When Y2O2(CO3) in Cmcm is calculated with r2SCAN, the E_f is -3.1 eV per atom.

When Ba3Mn2O8 in R-3m (T = 300 K) is calculated with r2SCAN+U, the third-order anharmonic force in classically sampled thermal configurations as a percent of the harmonic force is 18, the percentage share of four-phonon interactions in the scattering of heat-conducting phonons is 38 and the percentage contribution of tunneling to thermal conductivity is 32.

We ran HSE06 with spin–orbit coupling on positive charge carriers (holes) in YAg2ScO4 in P-3m1 and found that its maximum power factor divided by relaxation time at 300 K is 39 ×10¹⁰ W/(m K² s), its maximum power factor divided by relaxation time at 600 K is 64 ×10¹⁰ W/(m K² s) and its maximum power factor divided by relaxation time at 900 K is 79 ×10¹⁰ W/(m K² s).

We ran r2SCAN+rVV10 on Ba2AgP in R-3m (at 300 K) and found that its lattice thermal conductivity is 1.1 W/m-K, its κ_lat without phonon-isotope scattering is 1.1 W/m-K, its lattice thermal conductivity of a polycrystal with 100 nm grains is 0.92 W/m-K, its phononic thermal diffusivity is 1.0 mm²/s, its CV/V is 1.07 MJ/(m³ K) and its heat-capacity-weighted anharmonic phonon linewidth as a percentage of frequency is 3.3.

When Pr3Si2O7Cl3 in P21 (at 600 K) is calculated with r2SCAN, the third-order anharmonic force in classically sampled thermal configurations as a percent of the harmonic force is 19, the percentage share of four-phonon interactions in the scattering of heat-conducting phonons is 15 and the percentage contribution of tunneling to thermal conductivity is 44.

We ran r2SCAN on Sr6Ru3O14 in P3 and found that its magnetization M is 0.0 Bohr magnetons per atom.

When LuV2O6 in P-1 (T = 300 K) is calculated with r2SCAN+U, the intragranular κ_lat along the a axis (grain size 100 nm) is 2.8 W/m-K, the intragranular κ_lat along the b axis (grain size 100 nm) is 2.8 W/m-K and the intragrain lattice thermal conductivity along c for a grain size of 100 nm is 3.9 W/m-K.

We ran r2SCAN on Zr4Rh2N in Fd-3m (remark: has imaginary modes) and found that its minimum phonon frequency (negative if imaginary) is -27 cm-1 and its phonon cutoff frequency is 478 cm-1.